With r2SCAN meta-GGA, we obtain for CoFeMnNi [#99] a DOS near EF (about ±0.2 eV) of 0.717 states/eV per atom, a mean Fermi speed of 3.541 10⁵ m/s, a spin polarisation in the vicinity of the Fermi level of -57.68 % and a maximum local spin moment of 3.324 Bohr magnetons.